DFT results

Q: What does PW91 give for PbCdS2 (space group R3m) (at 2 GPa)?
A: The electron effective mass is 0.69 m_0.